{"formula": "Mn₂Co₃RuSn₂", "sg": "Fmmm, No. 69", "xc": "MACE-MPA-0 (machine-learned potential)", "transverse wave speed c_T in a polycrystalline solid [km s⁻¹]": 2.937, "Debye temperature derived from elastic moduli [K]": 405.1}